First-principles data

crystal & symmetry & method & remark & formation enthalpy [eV atom⁻¹] \\
\hline
monoclinic Zn$_{4}$HgCdSe$_{2}$Te$_{4}$ & P2 & optB88-vdW & - & -0.3 \\
CaYSb & P4/nmm & rMS-RPBEl & doubtful: it includes the strain energy of another functional's geometry & -0.8 \\
trigonal GaBaCsCl$_{6}$ & P312 & r2SCAN & - & -2.0 \\
orthorhombic HfSSe & Pnma & r2SCAN-L & doubtful: it includes the strain energy of another functional's geometry & -1.5 \\
orthorhombic Mo$_{2}$WVSi$_{8}$ & Pmmm & LDA & doubtful: it includes the strain energy of another functional's geometry & -0.5 \\
monoclinic CdCu$_{2}$GeSTe$_{3}$ & Cm & BEEF-vdW & - & -0.2 \\
tetragonal Ga$_{2}$WTi$_{5}$ & I4/mmm & r2SCAN & - & -0.3 \\
BaAgSn & P4/nmm & WC & - & -0.5 \\